Calculated properties

Calculations on an O atom (bonded to 2 In and 1 Zn at 1.94 to 2.13 Å) in InGaZnO$_{4}$ in the amorphous phase (pristine structure from quench run 2) with r²SCAN (remark: such values missed their lab check; a learned potential made the glass) yield a C_Q (e²qQ/h) of ¹⁷O of 5.38 MHz and an electric field gradient asymmetry parameter of 0.74.